Relaxed structures from a DFT study of Zn on Ga's site at the Sb core of the 90° Shockley partial in GaSb (F-43m)

They can include metastable forms and reference structures, such as a clean host or a free molecule. Learned potentials proposed many of the starting structures, and made any amorphous part.

The defect in the dipole's cell (Ga287Sb288Zn, charge +1), relaxed in r2SCAN:
576
Lattice="21.2393 -21.3152 0.0118 23.7565 21.3152 -0.032 0 0 17.3492" pbc="T T T"
Sb 22.111 -18.205 0.012
Ga 24.59 -17.308 0.013
Sb 16.961 -14.644 0.008
Sb 24.479 -14.65 0.008
Ga 19.468 -13.754 0.012
Ga 26.948 -13.716 0.002
Sb 11.88 -11.094 0.022
Sb 19.436 -11.089 0.008
Sb 26.916 -11.074 0
Ga 21.945 -10.207 0.005
Sb 29.431 -7.559 -0.005
Sb 21.981 -7.545 0.006
Ga 24.489 -6.655 0.002
Ga 31.924 -6.69 0.014
Ga 9.309 -6.62 0.017
Ga 16.98 -6.646 0
Sb 9.217 -3.951 0.018
Sb 24.613 -3.993 0.002
Sb 31.986 -4.04 0.015
Ga 4.15 -3.102 0.018
Ga 19.655 -3.108 0
Ga 27.125 -3.095 -0.007
Sb 20.012 -0.459 0
Ga 1.225 0.45 0.031
Sb 38.324 3.043 -0.01
Sb 22.861 3.104 -0.004
Sb 15.523 3.231 -0.001
Ga 33.087 3.923 0.044
Ga 25.386 4.008 -0.006
Ga 40.816 4.006 -0.014
Ga 18.001 4.054 -0.001
Sb 33.093 6.614 0.029
Sb 18.072 6.687 0.005
Sb 25.507 6.668 -0.003
Ga 28.03 7.546 0
Ga 35.624 7.524 -0.008
Ga 20.558 7.563 -0.003
Sb 13.124 10.181 -0.016
Sb 20.58 10.21 0.002
Sb 28.068 10.213 -0.002
Ga 15.61 11.047 0.024
Ga 23.067 11.107 -0.007
Ga 30.585 11.1 0.012
Sb 23.026 13.765 -0.01
Sb 30.559 13.773 -0.004
Ga 18.056 14.571 -0.014
Ga 25.52 14.656 -0.012
Sb 25.409 17.317 -0.018
Ga 20.4 18.18 -0.017
Sb 3.768 -0.445 0.097
Ga 8.595 0.434 0.08
Sb 15.582 13.683 0.064
Ga 34.482 -3.211 0.196
Ga 14.951 0.67 0.332
Sb 35.013 -0.637 0.683
Ga 12.66 0.66 1.337
Sb 37.634 -0.668 1.916
Sb 13.23 -3.859 2.005
Sb 11.876 3.151 2.026
Sb 30.625 -11.099 2.145
Ga 13.174 -6.55 2.096
Ga 15.857 -3.046 2.142
Sb 31.117 -0.497 2.115
Sb 23.732 -0.444 2.149
Ga 26.285 0.457 2.086
Ga 42.508 0.468 2.136
Ga 7.029 4.057 2.122
Ga 14.291 4.141 2.132
Ga 9.415 7.587 2.101
Sb 21.651 17.289 2.149
Ga 24.122 18.193 2.148
Sb 18.373 -18.196 2.174
Ga 20.864 -17.296 2.181
Sb 20.741 -14.641 2.176
Sb 28.183 -14.62 2.153
Ga 15.645 -13.8 2.177
Ga 23.234 -13.756 2.173
Sb 15.646 -11.109 2.17
Sb 23.194 -11.099 2.17
Ga 33.126 -10.285 2.16
Ga 10.623 -10.162 2.193
Ga 18.168 -10.21 2.179
Ga 25.684 -10.203 2.171
Sb 33.115 -7.66 2.164
Sb 25.713 -7.55 2.169
Sb 10.636 -7.463 2.181
Sb 18.209 -7.535 2.185
Ga 20.736 -6.659 2.176
Ga 28.208 -6.672 2.16
Sb 5.456 -3.965 2.195
Sb 20.866 -3.993 2.183
Sb 28.306 -4.016 2.161
Ga 38.004 -3.279 2.169
Ga 30.802 -3.153 2.181
Ga 23.393 -3.095 2.167
Ga 7.967 -3.023 2.229
Sb 16.41 -0.428 2.242
Ga 18.903 0.446 2.2
Ga 5.078 0.459 2.248
Sb 4.59 3.104 2.17
Sb 19.154 3.103 2.171
Sb 26.643 3.105 2.15
Ga 36.917 3.843 2.157
Ga 21.651 3.998 2.167
Ga 29.216 3.963 2.153
Sb 29.3 6.641 2.162
Sb 36.878 6.56 2.152
Sb 21.77 6.656 2.167
Sb 14.352 6.753 2.17
Ga 31.842 7.513 2.205
Ga 16.85 7.557 2.174
Ga 24.269 7.559 2.165
Sb 16.855 10.191 2.188
Sb 24.31 10.221 2.165
Sb 31.868 10.208 2.181
Ga 19.335 11.082 2.171
Ga 26.815 11.114 2.164
Sb 19.292 13.729 2.169
Sb 26.791 13.78 2.161
Ga 21.767 14.634 2.161
Ga 29.3 14.682 2.167
Sb 23.773 20.854 2.158
Ga 35.592 -6.813 2.276
Sb 34.275 2.999 2.28
Sb 35.558 -4.187 2.371
Sb 7.668 -0.359 2.413
Ga 33.578 0.411 2.613
Sb 12.67 -0.377 3.87
Ga 12.074 -2.975 4.226
Sb 41.224 -0.466 4.245
Ga 29.878 0.444 4.231
Ga 38.645 0.443 4.19
Ga 10.674 4.102 4.225
Sb 22.117 -18.202 4.349
Sb 16.96 -14.654 4.341
Sb 24.472 -14.653 4.343
Ga 19.47 -13.763 4.343
Ga 26.953 -13.767 4.337
Sb 19.44 -11.1 4.341
Sb 26.902 -11.12 4.335
Ga 29.386 -10.253 4.32
Ga 14.39 -10.162 4.329
Ga 21.947 -10.216 4.339
Sb 21.986 -7.555 4.338
Sb 29.38 -7.62 4.329
Sb 14.41 -7.466 4.303
Ga 31.882 -6.847 4.332
Ga 24.488 -6.657 4.335
Sb 31.881 -4.231 4.329
Sb 24.61 -3.999 4.331
Ga 19.62 -3.086 4.347
Ga 27.116 -3.107 4.326
Sb 27.387 -0.453 4.299
Ga 1.245 0.46 4.329
Sb 15.442 3.102 4.278
Sb 22.874 3.104 4.332
Sb 38.309 3.089 4.314
Sb 8.201 3.225 4.324
Ga 17.929 3.982 4.332
Ga 25.401 4.004 4.321
Ga 40.83 3.999 4.305
Sb 18.04 6.638 4.342
Sb 10.652 6.733 4.256
Sb 25.521 6.67 4.327
Ga 20.531 7.529 4.333
Ga 35.627 7.503 4.331
Ga 13.129 7.596 4.337
Ga 28.045 7.56 4.325
Sb 13.117 10.219 4.34
Sb 20.566 10.182 4.334
Sb 28.093 10.235 4.328
Ga 23.053 11.091 4.334
Ga 30.614 11.147 4.339
Sb 23.015 13.75 4.33
Sb 30.622 13.837 4.329
Ga 18.057 14.59 4.348
Ga 25.507 14.641 4.326
Sb 25.387 17.3 4.319
Ga 20.408 18.197 4.314
Ga 24.596 -17.304 4.351
Sb 11.881 -11.109 4.354
Ga 16.955 -6.61 4.351
Ga 9.39 -6.5 4.358
Sb 39.217 -4.079 4.361
Sb 17.047 -3.935 4.361
Sb 9.413 -3.788 4.359
Ga 4.119 -3.115 4.352
Sb 3.755 -0.455 4.352
Sb 19.99 -0.438 4.42
Ga 15.154 0.43 4.391
Ga 22.54 0.452 4.355
Sb 30.439 3.062 4.354
Sb 33.091 6.593 4.404
Ga 15.622 11.027 4.367
Sb 15.603 13.654 4.407
Ga 34.293 -3.29 4.54
Ga 33.063 3.893 4.457
Ga 8.784 0.658 4.68
Sb 33.795 -0.699 5.077
Ga 11.068 0.646 5.69
Sb 31.141 -0.672 6.263
Sb 37.665 -0.508 6.43
Ga 42.487 0.454 6.416
Sb 11.824 3.135 6.374
Ga 9.425 7.574 6.444
Sb 18.35 -18.206 6.513
Ga 20.847 -17.309 6.517
Sb 20.729 -14.651 6.517
Sb 28.181 -14.611 6.522
Ga 23.225 -13.769 6.514
Ga 15.696 -13.747 6.51
Sb 15.669 -11.074 6.495
Sb 23.183 -11.11 6.511
Sb 30.628 -11.104 6.487
Ga 33.117 -10.253 6.521
Ga 10.624 -10.171 6.523
Ga 18.188 -10.198 6.507
Ga 25.673 -10.22 6.502
Sb 25.694 -7.57 6.505
Sb 33.109 -7.627 6.529
Sb 10.635 -7.473 6.522
Sb 18.227 -7.534 6.502
Ga 20.75 -6.658 6.505
Ga 28.188 -6.712 6.501
Ga 13.169 -6.555 6.492
Sb 28.252 -4.069 6.504
Sb 5.431 -3.997 6.511
Sb 20.878 -3.998 6.501
Sb 13.218 -3.861 6.479
Ga 30.743 -3.275 6.481
Ga 37.961 -3.174 6.508
Ga 23.405 -3.101 6.502
Ga 7.93 -3.047 6.507
Sb 23.752 -0.452 6.512
Ga 26.26 0.476 6.489
Sb 4.588 3.118 6.51
Sb 19.13 3.091 6.506
Sb 26.622 3.12 6.501
Ga 14.309 4.002 6.463
Ga 21.642 3.984 6.496
Ga 29.175 4.002 6.494
Ga 37.037 3.98 6.525
Ga 7.04 4.068 6.519
Sb 21.763 6.647 6.502
Sb 14.332 6.652 6.486
Sb 29.285 6.668 6.504
Sb 36.945 6.652 6.502
Ga 16.821 7.52 6.511
Ga 24.267 7.544 6.496
Ga 31.823 7.542 6.541
Sb 16.846 10.162 6.533
Sb 24.306 10.207 6.499
Sb 31.861 10.226 6.515
Ga 19.331 11.053 6.504
Ga 26.812 11.096 6.496
Sb 19.302 13.7 6.501
Sb 26.78 13.761 6.493
Ga 21.767 14.64 6.496
Ga 29.286 14.657 6.491
Sb 21.656 17.301 6.487
Ga 24.129 18.205 6.488
Sb 23.797 20.869 6.464
Ga 35.598 -6.805 6.58
Sb 35.565 -4.176 6.649
Ga 15.811 -3.009 6.553
Sb 7.336 -0.431 6.613
Ga 18.677 0.449 6.58
Ga 4.856 0.457 6.556
Sb 34.516 3.057 6.636
Sb 16.075 -0.349 6.735
Ga 35.238 0.482 6.953
Sb 11.065 -0.411 8.204
Ga 30.133 0.448 8.544
Sb 14.443 -7.515 8.639
Ga 11.721 -3.006 8.553
Sb 27.547 -0.456 8.593
Sb 41.383 -0.469 8.624
Ga 38.895 0.426 8.558
Sb 30.475 3.091 8.636
Ga 10.689 4.084 8.559
Sb 10.644 6.712 8.611
Ga 13.133 7.552 8.65
Sb 22.111 -18.205 8.688
Ga 24.59 -17.308 8.688
Sb 24.479 -14.65 8.683
Sb 16.964 -14.641 8.686
Ga 19.472 -13.752 8.688
Ga 26.948 -13.718 8.677
Sb 11.88 -11.099 8.696
Sb 19.437 -11.088 8.684
Sb 26.915 -11.075 8.674
Ga 14.401 -10.195 8.668
Ga 21.945 -10.207 8.68
Ga 29.409 -10.209 8.656
Sb 29.426 -7.564 8.67
Sb 21.98 -7.545 8.681
Ga 24.488 -6.656 8.676
Ga 31.92 -6.701 8.691
Ga 9.309 -6.62 8.69
Ga 16.98 -6.647 8.675
Sb 31.968 -4.05 8.693
Sb 39.205 -4.103 8.655
Sb 9.217 -3.952 8.692
Sb 17.104 -3.983 8.669
Sb 24.61 -3.994 8.677
Ga 4.151 -3.101 8.693
Ga 19.655 -3.109 8.675
Ga 27.12 -3.098 8.669
Sb 20.011 -0.46 8.674
Ga 1.228 0.451 8.705
Ga 22.525 0.456 8.657
Sb 8.265 3.112 8.659
Sb 22.861 3.104 8.671
Sb 38.34 3.055 8.683
Sb 15.523 3.231 8.674
Ga 25.386 4.009 8.67
Ga 40.834 4.012 8.666
Ga 18.001 4.053 8.674
Sb 33.097 6.601 8.698
Sb 18.072 6.687 8.681
Sb 25.506 6.668 8.672
Ga 28.029 7.547 8.675
Ga 35.627 7.517 8.672
Ga 20.558 7.561 8.671
Sb 13.124 10.18 8.659
Sb 20.581 10.208 8.676
Sb 28.068 10.213 8.672
Ga 15.612 11.042 8.7
Ga 23.068 11.106 8.667
Ga 30.584 11.101 8.685
Sb 15.584 13.678 8.743
Sb 23.028 13.764 8.664
Sb 30.559 13.773 8.669
Ga 18.056 14.571 8.659
Ga 25.521 14.656 8.663
Sb 25.411 17.316 8.656
Ga 20.402 18.18 8.657
Sb 3.77 -0.444 8.771
Ga 8.596 0.434 8.754
Ga 33.08 3.904 8.752
Ga 34.471 -3.26 8.866
Ga 14.951 0.67 9.007
Sb 34.986 -0.68 9.379
Ga 12.66 0.66 10.011
Sb 37.626 -0.659 10.607
Sb 13.23 -3.858 10.68
Sb 11.876 3.151 10.7
Sb 28.183 -14.62 10.828
Ga 23.234 -13.756 10.848
Sb 15.646 -11.109 10.846
Sb 23.194 -11.099 10.845
Sb 30.625 -11.1 10.821
Ga 33.126 -10.287 10.835
Ga 25.684 -10.203 10.846
Sb 33.113 -7.662 10.841
Sb 25.712 -7.551 10.844
Ga 28.207 -6.673 10.836
Ga 13.174 -6.55 10.77
Sb 28.303 -4.018 10.837
Ga 38 -3.276 10.844
Ga 23.393 -3.095 10.843
Ga 15.857 -3.046 10.817
Sb 31.102 -0.5 10.789
Sb 23.728 -0.444 10.824
Ga 26.279 0.459 10.767
Ga 42.512 0.468 10.812
Sb 4.59 3.104 10.846
Sb 19.154 3.102 10.846
Sb 26.642 3.106 10.825
Ga 21.651 3.998 10.842
Ga 29.216 3.966 10.837
Ga 7.029 4.056 10.796
Ga 14.291 4.141 10.807
Sb 29.299 6.643 10.835
Sb 36.878 6.559 10.834
Sb 21.77 6.655 10.842
Sb 14.352 6.753 10.845
Ga 9.415 7.587 10.776
Ga 16.85 7.557 10.85
Ga 24.269 7.559 10.84
Sb 24.31 10.221 10.84
Ga 19.336 11.081 10.844
Ga 26.816 11.114 10.839
Sb 19.293 13.728 10.842
Sb 26.791 13.78 10.835
Ga 21.768 14.633 10.834
Ga 29.3 14.682 10.841
Sb 21.653 17.288 10.824
Ga 24.123 18.193 10.821
Sb 23.776 20.854 10.829
Sb 18.375 -18.196 10.856
Ga 20.866 -17.295 10.858
Sb 20.741 -14.641 10.852
Ga 15.646 -13.8 10.856
Ga 10.623 -10.162 10.867
Ga 18.168 -10.21 10.855
Sb 10.636 -7.463 10.854
Sb 18.209 -7.535 10.86
Ga 20.736 -6.659 10.851
Sb 5.457 -3.965 10.87
Sb 20.865 -3.993 10.858
Ga 30.798 -3.156 10.867
Ga 7.967 -3.023 10.903
Sb 16.41 -0.428 10.917
Ga 18.904 0.446 10.876
Ga 5.079 0.459 10.922
Ga 36.919 3.842 10.85
Ga 31.842 7.512 10.877
Sb 16.855 10.191 10.866
Sb 31.868 10.207 10.85
Ga 35.59 -6.814 10.951
Sb 34.277 2.995 10.975
Sb 35.555 -4.187 11.057
Sb 7.668 -0.359 11.087
Ga 33.549 0.413 11.315
Sb 12.67 -0.377 12.544
Ga 12.074 -2.975 12.9
Sb 41.23 -0.469 12.914
Ga 29.88 0.447 12.915
Ga 38.652 0.431 12.916
Ga 10.674 4.102 12.9
Sb 10.653 6.733 12.931
Sb 22.118 -18.203 13.025
Ga 24.596 -17.304 13.026
Sb 16.959 -14.655 13.019
Sb 24.472 -14.654 13.018
Ga 19.468 -13.764 13.018
Ga 26.953 -13.767 13.012
Sb 11.881 -11.105 13.028
Sb 19.44 -11.1 13.016
Sb 26.901 -11.12 13.01
Ga 29.385 -10.253 12.995
Ga 14.39 -10.159 13.004
Ga 21.947 -10.216 13.014
Sb 21.986 -7.555 13.013
Sb 29.38 -7.62 13.004
Sb 14.41 -7.464 12.977
Ga 31.88 -6.846 13.009
Ga 24.488 -6.656 13.01
Ga 16.955 -6.609 13.026
Ga 9.39 -6.5 13.032
Sb 31.887 -4.233 13.008
Sb 39.216 -4.081 13.035
Sb 24.611 -3.999 13.007
Sb 17.048 -3.934 13.036
Sb 9.412 -3.788 13.033
Ga 4.119 -3.116 13.026
Ga 19.621 -3.086 13.023
Ga 27.118 -3.106 13.003
Sb 3.755 -0.456 13.026
Sb 27.389 -0.451 12.975
Ga 1.245 0.459 13.003
Ga 22.542 0.453 13.033
Sb 15.442 3.102 12.953
Sb 22.875 3.104 13.007
Sb 30.448 3.066 13.029
Sb 38.3 3.081 13.008
Sb 8.201 3.225 12.998
Ga 17.929 3.982 13.007
Ga 25.402 4.004 12.997
Ga 40.818 3.996 12.984
Sb 18.041 6.638 13.017
Sb 25.522 6.67 13.002
Ga 20.531 7.529 13.008
Ga 35.625 7.508 13.012
Ga 13.129 7.596 13.012
Ga 28.046 7.56 13.001
Sb 13.117 10.22 13.016
Sb 20.565 10.183 13.008
Sb 28.093 10.236 13.002
Ga 15.62 11.034 13.043
Ga 23.053 11.091 13.008
Ga 30.615 11.146 13.011
Sb 23.015 13.75 13.004
Sb 30.623 13.836 13.003
Ga 18.056 14.591 13.018
Ga 25.507 14.641 13.001
Sb 25.387 17.3 12.993
Ga 20.407 18.195 12.987
Sb 19.991 -0.438 13.096
Ga 15.154 0.43 13.066
Sb 33.087 6.603 13.072
Sb 15.6 13.661 13.086
Ga 34.285 -3.25 13.21
Ga 33.074 3.91 13.161
Ga 8.783 0.658 13.355
Sb 33.85 -0.669 13.762
Ga 11.067 0.646 14.365
Sb 31.173 -0.672 14.92
Sb 11.824 3.135 15.049
Sb 37.619 -0.525 15.111
Ga 42.486 0.45 15.091
Ga 14.309 4.003 15.138
Ga 9.425 7.575 15.119
Sb 23.797 20.869 15.138
Sb 18.346 -18.209 15.188
Ga 20.843 -17.31 15.192
Sb 20.728 -14.652 15.192
Sb 28.182 -14.611 15.196
Ga 23.224 -13.769 15.189
Ga 15.69 -13.744 15.185
Sb 15.67 -11.071 15.169
Sb 23.183 -11.11 15.186
Sb 30.629 -11.102 15.162
Ga 33.118 -10.25 15.196
Ga 10.624 -10.169 15.197
Ga 18.188 -10.197 15.182
Ga 25.673 -10.22 15.177
Sb 25.695 -7.569 15.18
Sb 33.111 -7.624 15.203
Sb 10.635 -7.471 15.197
Sb 18.227 -7.532 15.177
Ga 20.75 -6.658 15.18
Ga 28.189 -6.709 15.176
Ga 13.169 -6.554 15.166
Sb 28.259 -4.066 15.178
Sb 5.43 -3.997 15.185
Sb 20.879 -3.998 15.176
Sb 13.218 -3.86 15.153
Ga 30.749 -3.266 15.156
Ga 37.972 -3.158 15.179
Ga 23.406 -3.1 15.177
Ga 7.929 -3.048 15.182
Ga 15.811 -3.009 15.227
Sb 23.756 -0.452 15.189
Ga 4.855 0.456 15.231
Ga 26.267 0.475 15.169
Sb 4.589 3.118 15.185
Sb 19.131 3.091 15.181
Sb 26.624 3.12 15.176
Ga 21.642 3.985 15.171
Ga 29.177 4 15.168
Ga 36.981 3.979 15.199
Ga 7.041 4.069 15.194
Sb 21.764 6.648 15.176
Sb 14.331 6.653 15.16
Sb 29.287 6.667 15.178
Sb 36.943 6.653 15.177
Ga 16.82 7.522 15.185
Ga 24.268 7.545 15.171
Ga 31.823 7.547 15.215
Sb 16.845 10.165 15.207
Sb 24.307 10.207 15.174
Sb 31.861 10.229 15.189
Ga 19.33 11.055 15.177
Ga 26.813 11.096 15.172
Sb 19.3 13.701 15.174
Sb 26.78 13.761 15.168
Ga 21.765 14.641 15.17
Ga 29.286 14.655 15.166
Sb 21.654 17.3 15.162
Ga 24.128 18.205 15.162
Ga 35.595 -6.78 15.257
Sb 35.565 -4.153 15.321
Sb 7.335 -0.431 15.288
Ga 18.677 0.449 15.255
Sb 34.483 3.03 15.302
Sb 16.075 -0.348 15.41
Zn 35.245 0.522 15.636
Sb 11.064 -0.411 16.879
Ga 11.721 -3.006 17.227
Ga 30.16 0.443 17.198
Ga 38.892 0.411 17.2
Ga 10.689 4.084 17.233
Ga 14.401 -10.193 17.343
Ga 29.41 -10.205 17.33
Sb 14.443 -7.513 17.314
Sb 39.205 -4.107 17.326
Sb 17.105 -3.982 17.344
Sb 27.564 -0.455 17.269
Sb 41.384 -0.47 17.299
Ga 22.526 0.455 17.332
Sb 8.265 3.112 17.334
Sb 30.483 3.092 17.308
Sb 10.644 6.713 17.286
Ga 13.133 7.553 17.325
